First-principles data

r2SCAN+D3(BJ) gives substitutional In on the Ti site (InTi) in monoclinic SeTe3TiZr (Pm) (1/4 substitution) a unit cell dimension a of 6.601 Å, a b-axis length of 3.882 Å, a c of 6.678 Å, an avg. dopant–NN distance (6 neighbors) of 2.902 Å and a relative change in volume per atom of 2.628 %.
r²SCAN predicts that Te substituting for As in Ba4AsSe2Cl (P2/m) (1 in 4) has a unit cell dimension a of 8.093 Å, a b-axis length of 4.727 Å, a c of 8.147 Å, an avg. dopant–NN distance (6 neighbors) of 3.430 Å and a relative change in volume per atom of 0.485 %.
r²SCAN predicts that substitutional Au on the W site (AuW) in orthorhombic P2W (Cmc2_1) (1/12 substitution) has a unit cell dimension a of 3.185 Å, a b-axis length of 11.28 Å, a c of 5.022 Å, an avg. dopant–NN distance (7 neighbors) of 2.614 Å and a relative change in volume per atom of 1.614 %.
r²SCAN predicts that substitutional Zn on the Al site (ZnAl) in hexagonal Al3RhSc3Si2 (P-62m) (1/9 substitution) has a unit cell dimension a of 6.576 Å, a c of 4.066 Å, an avg. dopant–NN distance (12 neighbors) of 2.860 Å and a relative change in volume per atom of -0.276 %.
HSE06 predicts that Pb2SnS3 (Pmmn) has a unit cell dimension a of 4.186 Å, a b-axis length of 12.55 Å, a c of 6.138 Å, a ρ_calc of 6.483 g/cm^3, an average nearest-neighbor distance ⟨d_NN⟩ of 2.709 Å and a shortest interatomic distance d_min of 2.576 Å.
r²SCAN predicts that substitutional H on the O site (HO) (5-fold site) in trigonal CrLiO4Rb (P31c) (1/24 substitution) has a unit cell dimension a of 5.409 Å, a c of 9.058 Å, a mean distance between the dopant and the closest atom of 1.598 Å and a relative change in volume per atom of 0.224 %.
r²SCAN gives substitutional Zn on the Cu site (ZnCu) in L12 AuCu3 (1/24 substitution) a unit cell dimension a of 3.742 Å, an avg. dopant–NN distance (12 neighbors) of 2.660 Å and a relative change in volume per atom of 0.450 %.
r²SCAN gives Cu substituting for Ga in Sc3NiGa2Al3 (P31m) (1 in 6) a unit cell dimension a of 6.616 Å, a c of 4.010 Å, an avg. dopant–NN distance (9 neighbors) of 2.715 Å and a relative change in volume per atom of -0.646 %.
r²SCAN predicts that substitutional La on the Sr site (LaSr) in tausonite (O3SrTi) (1/8 substitution) has a unit cell dimension a of 3.916 Å, an avg. dopant–NN distance (12 neighbors) of 2.723 Å and a relative change in volume per atom of 0.240 %.
r²SCAN gives wurtzite AsIn a unit cell dimension a of 4.310 Å and a c of 7.080 Å. Experimentally, it has a = 4.274 Å (wurtzite).
r²SCAN gives substitutional Mn on the Mo site (MnMo) in cubic MoTa2W (Fm-3m) (1/8 substitution) a unit cell dimension a of 6.424 Å, an avg. dopant–NN distance (8 neighbors) of 2.748 Å and a relative change in volume per atom of -0.836 %.
r²SCAN predicts that substitutional Ni on the Ti site (NiTi) in cubic MgO4Ti2 (25% Ni-doped) has a unit cell dimension a of 8.441 Å and an avg. dopant–NN distance (6 neighbors) of 2.077 Å.
PBEsol predicts that substitutional Mn on the Fe site (MnFe) in tetragonal FeNi5PdPt (P4/mmm) (1/4 substitution) has a unit cell dimension a of 3.671 Å, a c of 6.973 Å, an avg. dopant–NN distance (12 neighbors) of 2.509 Å and a relative change in volume per atom of 0.253 %.
r²SCAN predicts that orthorhombic BrIPb (Pnma) has a unit cell dimension a of 8.891 Å, a b-axis length of 4.477 Å and a c of 10.84 Å.
r²SCAN gives substitutional Cu on the Cd site (CuCd) in wurtz-stannite Ag2CdS4Si (1/4 substitution) a unit cell dimension a of 7.523 Å, a b-axis length of 7.031 Å, a c of 6.552 Å, an avg. dopant–NN distance (4 neighbors) of 2.322 Å and a relative change in volume per atom of -2.630 %.
r²SCAN predicts that Ge substituting for As in LaAsO4 (I41/a) (1 in 4) has a unit cell dimension a of 5.204 Å, a c of 11.89 Å, an avg. dopant–NN distance (4 neighbors) of 1.763 Å and a relative change in volume per atom of 0.642 %.